Simulation summary

Formula, Space group, System, Theory, Lattice parameter along the a axis [Å], Average of the 12 shortest interatomic distances from the doping site [Å], Volumetric strain based on volume per atom [%]
WTa6Ti, Pm-3, "molybdenum at the tungsten position, 1/4 substitution", DFT (r2SCAN), 5.231, 2.922, -0.044